Sc2SbTe3 (space group Cm) by r2SCAN+rVV10 -> magnetic moment 0.0 μB/atom